{"compound": "Ca2ZnIn3", "space_group": "Pmm2", "method": "r2SCAN", "volume [Å³/atom]": 25.5}
{"compound": "Y2Ga8Al", "space_group": "P4/mmm", "method": "r2SCAN", "volume [Å³/atom]": 19.3}
{"compound": "Ca2Cu(PO4)2", "space_group": "P-1", "method": "r2SCAN+U", "volume [Å³/atom]": 12.9}
{"compound": "Eu2PdH6", "space_group": "I4/mmm", "method": "r2SCAN", "volume [Å³/atom]": 10.8}